crystal & symmetry & system & theory & result \\
\hline
ReLu$_{4}$Te$_{2}$ & I4/mcm, No. 140 & wavelength: 633, thickness: 10 & r²SCAN+rVV10, from the optical spectrum & free-carrier plasma energy 2.39 eV \\
PbPdRhSc & I-4m2, No. 119 & - & anisotropic Eliashberg theory in PBEsol & anisotropic Eliashberg T$_{c}$ 0.1 K \\
Os$_{2}$NaP$_{2}$ & I4/mmm, No. 139 & - & DFT-r2SCAN & net magnetization 0.00 Bohr magnetons per atom \\
CsNbB2O6 & Cm & - & optB86b-vdW & formation enthalpy -2.65 eV/atom \\
BiZnPd & F-43m, No. 216 & - & DFT-PBEsol & ρ$_{ph}$(300 K) along the most conductive axis 14.01 uOhm cm; ratio of the largest to the smallest principal resistivity 1.00; resistivity due to phonon scattering at 77 K, calculated with Ziman's formula 3.02 uOhm cm; phonon-limited TCR at room temperature 0.34 % per K; τ$_{Drude}$(300 K) 8.2 fs; DFT-PBEsol intraband plasma frequency 6.53 eV \\
Be$_{4}$ScC$_{3}$ & R-3m, No. 166 & - & the learned potential PET-MAD, at its own relaxed structure and not DFT's & MLIP-relaxed volume 8.20 A^3/atom; formation energy from a machine learning potential at its own optimized geometries -0.320 eV/atom; energy relative to competing phases from a machine-learning potential at its own optimized geometries 73 meV atom⁻¹ \\
niobium oxide dibromide & P-1, No. 2 & - & r²SCAN+D4 & formation enthalpy -1.79 eV/atom \\
RuBr2F & Immm & - & r²SCAN+rVV10 & D$_{calc}$ 5.37 g/cm^3; decomposition energy (negative if stable) 37 meV atom⁻¹; cohesion energy 3.49 eV/atom; density of states at the Fermi energy 0.58 per eV per atom \\
Al$_{2}$ZnSrSi & I4mm, No. 107 & - & DFT-PBEsol & ρ(300 K) for 8 nm × 8 nm wire 40.4 uOhm cm \\
Zn$_{2}$AuLi & Fm-3m, No. 225 & wavelength: 633, thickness: 10 & DFT-r2SCAN & plasma energy (minimum over polarisation directions) 8.63 eV; first plasmon energy 8.46 eV; width of the transparency window above the lowest plasmon 0.00 eV; spectral reflectance at 633 nm 83 %; Q$_{LSP}$ (−ε′/ε″) at 633 nm 2.42; CIE L* 87 \\
1T-tantalum disulfide & - & - & optB86b-vdW & net magnetization 0.00 Bohr magnetons per atom \\
MoCaO$_{3}$ & Imma, No. 74 & - & DFT-r2SCAN & maximum local magnetic moment 0.86 μB; μ$_{0M}$ 0.00 T; magnitude of the spin polarization at the Fermi level 0.0 %; energy change from FM to the most stable non-FM ordering -101 meV per magnetic atom \\
RbClO4 & Pnma & - & DFT-r2SCAN & highest zone-centre vibrational wavenumber excluding the longitudinal-optical (LO) shift 1186 cm⁻¹; position of the strongest Raman peak between 700 and 1400 cm⁻¹ 947 cm⁻¹; dS/dΩ of the strongest Raman line within 700–1400 cm⁻¹ 80.5 10⁻⁹ per cm and steradian; total Raman efficiency S$_{tot}$ in the 700–1400 cm⁻¹ window without LO lines 99.5 10⁻⁹ per cm and steradian; integrated intensity of the strongest Raman peak between 700 and 1400 cm⁻¹ relative to the whole spectrum 53 % \\
NaNbSi$_{2}$O$_{7}$·3H$_{2}$O & P1, No. 1 & - & PBE0 & theoretical direct band gap 6.26 eV; D$_{calc}$ 2.87 g/cm^3 \\
Al$_{6}$Sr$_{4}$O$_{13}$ & I-43m, No. 217 & - & r²SCAN+rVV10 & theoretical E$_{gap}$ 3.79 eV \\
Al$_{3}$PdLa$_{3}$Ge$_{2}$ & P-62m, No. 189 & - & DFT-PBE & formation enthalpy -0.75 eV/atom \\